PbFI, 2D slab, -1.5% biaxial strain in its plane / SevenNet-l3i5 (machine-learned potential) / E$_{strain}$: 2.035 meV per atom / average in-plane stress (tensile positive): -0.741 N/m
TaNbC (P3m1), -3% uniaxial strain along [0001] / PET-OMAD-S (machine-learned potential) / E$_{strain}$: 12.37 meV per atom / axial stress under uniaxial loading (tensile positive): -9.737 GPa
VWO$_{5}$ (Pmm2), +4.5% biaxial strain in the (001) plane / PET-OMat-S (machine-learned potential) / E$_{strain}$: 59.75 meV per atom / average in-plane normal stress (+ tensile, − compressive): 14.29 GPa
RbGeBrI2 (Cm), +3.6% uniaxial strain along [001] / PBEsol (remark: doubtful) / E$_{strain}$: 2.534 meV per atom
BiSbI$_{6}$, 2D slab, +1.6% biaxial strain in its plane / PBEsol / E$_{strain}$: 1.267 meV per atom / average in-plane stress (tensile positive): 0.222 N/m
ordered Ga$_{0.75}$Al$_{0.25}$N (P-43m), +0.5% uniaxial strain along [111] / rSCAN / E$_{strain}$: 0.291 meV per atom / axial stress under uniaxial loading (tensile positive): 1.967 GPa
Na3WN3 (Cc), +0.5% biaxial strain in the (010) plane / MACE-MPA-0 (machine-learned potential) / E$_{strain}$: 0.102 meV per atom / average in-plane normal stress (+ tensile, − compressive): 0.120 GPa
HfTa$_{2}$NbN$_{4}$ (P-6m2), +3.6% biaxial strain in the (0001) plane, other dimensions held / PET-OMat-S (machine-learned potential) / E$_{strain}$: 61.85 meV per atom / average in-plane normal stress (+ tensile, − compressive): 23.03 GPa
Co$_{3}$NiGeSi$_{3}$ (R3), +1.5% shear strain between [11-20] and [1-100] / GFN1-xTB (tight binding) / E$_{strain}$: 0.558 meV per atom / shearing stress: 0.988 GPa
SiGe (Cm), +3% biaxial strain in the (001) plane / Tersoff (force field) / E$_{strain}$: 21.49 meV per atom / average in-plane normal stress (+ tensile, − compressive): 5.146 GPa
wurtzite ZnTe, -1.5% biaxial strain in the (0001) plane / PBEsol / E$_{strain}$: 4.556 meV per atom / average in-plane normal stress (+ tensile, − compressive): -1.683 GPa
Co$_{2}$Ni$_{3}$Si$_{10}$ (R-3m), +1.6% biaxial strain in the (0001) plane, other dimensions held / GFN1-xTB (tight binding) / E$_{strain}$: 6.178 meV per atom / average in-plane normal stress (+ tensile, − compressive): 4.003 GPa
WMoO6 (Pm), +2.25% shear strain between [100] and [010] / rev-vdW-DF2 / E$_{strain}$: 1.461 meV per atom / shearing stress: 1.634 GPa
LiF2H (R-3m), +2% biaxial strain in the (0001) plane, other dimensions held / PET-OMat-S (machine-learned potential) / E$_{strain}$: 1.631 meV per atom / average in-plane normal stress (+ tensile, − compressive): 1.418 GPa
AlBN$_{2}$ (P3m1), -3% biaxial strain in the (0001) plane / PBEsol / E$_{strain}$: 29.28 meV per atom / average in-plane normal stress (+ tensile, − compressive): -20.08 GPa
HfSnSi2O8 (Pm), +1% biaxial strain in the (001) plane / CHGNet 0.3.0+D3(BJ) (machine-learned potential) / E$_{strain}$: 1.547 meV per atom / average in-plane normal stress (+ tensile, − compressive): 2.578 GPa
CSi9 (Cm), -3.6% uniaxial strain along [001] / r2SCAN / E$_{strain}$: 16.83 meV per atom / axial stress under uniaxial loading (tensile positive): -8.382 GPa
ilmenite CdSnO$_{3}$ (R-3), +0.8% uniaxial strain along [0001] / PBEsol / E$_{strain}$: 0.255 meV per atom / axial stress under uniaxial loading (tensile positive): 1.009 GPa
zinc-blende CdS (F-43m), +2% uniaxial strain along [001], other dimensions held / PBEsol / E$_{strain}$: 1.767 meV per atom / axial stress under uniaxial loading (tensile positive): 1.463 GPa
KMgP (P4/nmm), -4.5% biaxial strain in the (110) plane, other dimensions held / PET-OMat-S+D3(BJ) (machine-learned potential) / E$_{strain}$: 30.86 meV per atom / average in-plane normal stress (+ tensile, − compressive): -5.200 GPa
C15 ZrV$_{2}$, -1% biaxial strain in the (110) plane / SevenNet-l3i5 (machine-learned potential) / E$_{strain}$: 0.235 meV per atom / average in-plane normal stress (+ tensile, − compressive): -0.280 GPa
ordered In$_{0.75}$Ga$_{0.25}$P (Amm2), +2.25% shear strain between [100] and [010] / PBEsol / E$_{strain}$: 0.908 meV per atom / shearing stress: 0.536 GPa
YSc$_{2}$N$_{3}$ (C2/m), +1% biaxial strain in the (100) plane, other dimensions held / PBE / E$_{strain}$: 3.174 meV per atom / average in-plane normal stress (+ tensile, − compressive): 4.374 GPa
S (Pm-3m), +1.5% uniaxial strain along [111], other dimensions held / AM05 (remark: doubtful: the k-mesh, or the interpolation on it, may be too coarse) / E$_{strain}$: 0.700 meV per atom / axial stress under uniaxial loading (tensile positive): 1.216 GPa